DFT results

Cs2PdBi2 [Cmcm] / PBEsol / atomic volume 39.6 Å³/atom
cubic NaUO3 (sodium uranate(V)) [Pm-3m, cubic] / PBEsol+U / calculated band-gap energy 3.13 eV
orthorhombic Cd6 S1 Se2 Te3 [Pmm2, orthorhombic] / PET-OMAD-S (machine-learned potential) / G_VRH 13.79 GPa / Young's modulus E in the Hill approximation 37.61 GPa / VRH Poisson's ratio 0.364 / longitudinal wave speed cL in a polycrystal 3.373 km s⁻¹ / transverse wave speed cT in a polycrystalline solid 1.560 km s⁻¹ / Debye characteristic temperature from elastic data 167.5 K
hexagonal Ga2 Mg6 Zn1 [P-62m, hexagonal] / r2SCAN / E_f -0.12 eV per atom
tetragonal Al2 Pd5 Y1 [I4/mmm, tetragonal], under 20 GPa pressure / LAK / DOS within ~0.2 eV of EF 0.228 states/eV per atom
LuScO3 [R3c] / HSE06 (remark: doubtful) / hole conductivity effective mass (directional harmonic mean) 1.288 m₀
SrNbS3 [Pm-3m] / TM / DOS within ~0.2 eV of EF 0.285 states/eV per atom
PbGe2Se2Te [P3m1] / r2SCAN / hole conductivity effective mass (directional harmonic mean) 0.312 m₀
ScHfAu4Si2 [Amm2], -1.6% biaxial strain in the (001) plane / PBEsol / atomic volume 16.8 Å³/atom
tetragonal Co2 Cu1 Pt1 [P4mm, tetragonal] / LDA / DOS within ~0.2 eV of EF 0.880 states/eV per atom / Fermi-surface average of vF 3.459 10⁵ m/s / spin polarisation in the vicinity of the Fermi level -46.02 % / maximum local spin moment 1.633 Bohr magnetons / magnetocrystalline anisotropy energy (MAE, easy axis positive) 0.053 meV atom⁻¹ / MCA energy density (+ easy axis, − easy plane) 0.736 MJ/m³
C10H10Cl2CdN6O2 [P-1], -1.2% biaxial strain in the (001) plane / HSE06+D3 / atomic volume 10.7 Å³/atom
triclinic C4H6O2Se2 [P-1, triclinic] / LDA / calculated band-gap energy 1.62 eV